DFT results

crystal; symmetry; case; theory; remark; result
monoclinic HfO2; -; C substituting for O neighboring C substituting for O (C_O–C_O), q = 0, 4-fold and 3-fold coordinated O sites, host O–Hf bond lengths 2.14–2.25 Å and 2.04–2.14 Å, respectively; r²SCAN; such values missed their lab check; "initial-state O 1s core-level binding energy shift relative to the pristine crystal for an atom 3.3 Å from the defect center (higher value of 2 inequivalent site types at that distance) 0.03 eV; initial-state shift in O 1s core-electron binding energy (ΔCEBE) from its perfect-crystal value, for a single atom 3.5 Å from the defect center 0.12 eV; initial-state shift in O 1s core-electron binding energy (ΔCEBE) from its perfect-crystal value, for a single atom 4.0 Å from the defect center 0.17 eV"
alpha-Al2O3; #167; C substituting for Al neighboring the Al vacancy (C_Al–V_Al), charge state -2; r²SCAN; such values missed their lab check; "initial-state chemical shift of the O 1s binding energy with respect to the defect-free host, averaged over 3 atoms located 1.8 Å from the center of the defect -0.58 eV; initial-state chemical shift of the O 1s binding energy with respect to the defect-free host, averaged over 3 atoms located 2.1 Å from the center of the defect 1.99 eV; initial-state chemical shift of the O 1s binding energy with respect to the defect-free host, averaged over 3 atoms located 3.0 Å from the center of the defect -0.67 eV; initial-state chemical shift of the O 1s binding energy with respect to the defect-free host, averaged over 3 atoms located 4.3 Å from the center of the defect -2.09 eV; initial-state chemical shift of the O 1s binding energy with respect to the defect-free host, averaged over 3 atoms located 5.1 Å from the center of the defect -1.91 eV"